Simulation summary

According to AMSET without the carriers' screening of phonons (r2SCAN's bands fitted to HSE06's, with spin-orbit coupling), ordered CdSe0.8S0.2 (space group P3m1, trigonal) has a polar optical phonon (POP) fraction of intrinsic electron scattering at 900 K of 95 %, a thermoelectric power factor (PF) anisotropy ratio, best/worst axis, with electron doping optimised for the best axis (AMSET, T = 900 K) of 2.6, a (S²σ)_max along the best-performing axis (n-type, T = 900 K, AMSET) of 4.3 μW/(cm K²), a σ (AMSET, ne = 10¹⁹ cm⁻³, T = 900 K) of 93 S/cm and an AMSET-calculated mobility at 900 K for an electron concentration of 10¹⁹ cm⁻³ of 58 cm2/V·s.
According to AMSET without the carriers' screening of phonons (r2SCAN's bands fitted to HSE06's, with spin-orbit coupling), MgHgCd2S4 (space group I-42m) has a polar optical phonon (POP) fraction of intrinsic electron scattering at 900 K of 96 %, a thermoelectric power factor (PF) anisotropy ratio, best/worst axis, with electron doping optimised for the best axis (AMSET, T = 900 K) of 1.1, a (S²σ)_max along the best-performing axis (n-type, T = 900 K, AMSET) of 3.5 μW/(cm K²), a σ (AMSET, ne = 10¹⁹ cm⁻³, T = 900 K) of 45 S/cm and an AMSET-calculated mobility at 900 K for an electron concentration of 10¹⁹ cm⁻³ of 28 cm2/V·s.
At the AMSET without the carriers' screening of phonons (r2SCAN's bands fitted to HSE06's, with spin-orbit coupling) level, In3LaS6 (space group P21/m, monoclinic) shows a polar optical phonon (POP) fraction of intrinsic electron scattering at 900 K of 97 %, a thermoelectric power factor (PF) anisotropy ratio, best/worst axis, with electron doping optimised for the best axis (AMSET, T = 900 K) of 16.5, a (S²σ)_max along the best-performing axis (n-type, T = 900 K, AMSET) of 5.4 μW/(cm K²), a σ (AMSET, ne = 10¹⁹ cm⁻³, T = 900 K) of 20 S/cm and an AMSET-calculated mobility at 900 K for an electron concentration of 10¹⁹ cm⁻³ of 12 cm2/V·s.
According to AMSET without the carriers' screening of phonons (r2SCAN's bands fitted to HSE06's, with spin-orbit coupling), AuInSiTe4 (space group C2, monoclinic) has a polar optical phonon (POP) fraction of intrinsic electron scattering at 900 K of 96 %, a thermoelectric power factor (PF) anisotropy ratio, best/worst axis, with electron doping optimised for the best axis (AMSET, T = 900 K) of 1.4, a (S²σ)_max along the best-performing axis (n-type, T = 900 K, AMSET) of 9.9 μW/(cm K²), a σ (AMSET, ne = 10¹⁹ cm⁻³, T = 900 K) of 50 S/cm and an AMSET-calculated mobility at 900 K for an electron concentration of 10¹⁹ cm⁻³ of 31 cm2/V·s.
At the AMSET without the carriers' screening of phonons (r2SCAN's bands fitted to HSE06's, with spin-orbit coupling) level, AgCu2Sc3Se6 (space group C2/m, monoclinic) shows a polar optical phonon (POP) fraction of intrinsic electron scattering at 900 K of 98 %, a thermoelectric power factor (PF) anisotropy ratio, best/worst axis, with electron doping optimised for the best axis (AMSET, T = 900 K) of 7.2, a (S²σ)_max along the best-performing axis (n-type, T = 900 K, AMSET) of 28.3 μW/(cm K²), a σ (AMSET, ne = 10¹⁹ cm⁻³, T = 900 K) of 8 S/cm and an AMSET-calculated mobility at 900 K for an electron concentration of 10¹⁹ cm⁻³ of 5 cm2/V·s.
At the AMSET without the carriers' screening of phonons (r2SCAN's bands fitted to HSE06's, with spin-orbit coupling) level, Ag2O3Pd (space group P63cm, hexagonal) shows a polar optical phonon (POP) fraction of intrinsic electron scattering at 900 K of 86 %, a thermoelectric power factor (PF) anisotropy ratio, best/worst axis, with electron doping optimised for the best axis (AMSET, T = 900 K) of 2.2, a (S²σ)_max along the best-performing axis (n-type, T = 900 K, AMSET) of 55.2 μW/(cm K²), a σ (AMSET, ne = 10¹⁹ cm⁻³, T = 900 K) of 45 S/cm and an AMSET-calculated mobility at 900 K for an electron concentration of 10¹⁹ cm⁻³ of 28 cm2/V·s.